HSE06 run on Mg2Si2AsP3 [C2, monoclinic] (remark: doubtful: it includes the strain energy of another functional's geometry) finished: excess enthalpy over a mechanical mixture of I-42d MgSiP2 and I-42d MgSiAs2 = 2.771 meV per atom